orthorhombic SrPbAsBr (Pmm2, orthorhombic)
functional: r²SCAN+rVV10
calculated band gap: 0.4 eV

tetragonal GaAl7As8 (P-4m2, tetragonal), +2% biaxial strain in the (001) plane
functional: LDA
calculated band gap: 1.2 eV

LuAl3O6 (R3), -0.8% uniaxial strain along [1-100]
functional: HSEsol
calculated band gap: 6.6 eV

monoclinic SiCO4 (P2, monoclinic), +4.5% biaxial strain in the (001) plane
functional: PBE
calculated band gap: 6.0 eV

tetragonal K2SbNbO6 (P4/mmm, tetragonal)
functional: PBEsol
calculated band gap: 0.6 eV

hexagonal TaVC2 (P-6m2, hexagonal), on the lattice of TaNbC2
functional: PBE
calculated band gap: 0.0 eV

rhombohedral LuFeCrO4 (R3m, rhombohedral), +2.4% uniaxial strain along [0001]
functional: PBE
calculated band gap: 0.0 eV

tetragonal Y6AlC2Pb (P4/mmm, tetragonal), -1% biaxial strain in the (001) plane
functional: PBE
calculated band gap: 0.0 eV